Simulation summary

According to r2SCAN, CaAg2Al3 (space group #191) has a permittivity at 633 nm (ε1) of -9.4 and a permittivity at 633 nm (ε2) of 20.
According to r2SCAN, Cu2MgAlS4 (space group I-42m) has a permittivity at 633 nm (ε1) of 3.3 and a permittivity at 633 nm (ε2) of 1.4.